First-principles data

Within DFT (PBEsol), an isolated Ru adatom on Ta(110) whose top layer contains Ti at a fraction of 1/4 (remark: the added element's arrangement is assumed) is found to have a shortest distance to an Ta atom at the transition state of the lowest-barrier hop of 2.36 Å, a transition-state height above the clean surface's topmost atom, for the lowest-barrier hop of 1.76 Å, a Bader charge at the saddle point of the lowest-barrier hop of -0.88 e and a magnitude of the adatom's Hirshfeld spin moment at the transition state of the lowest-barrier hop of 0.00 μ_B.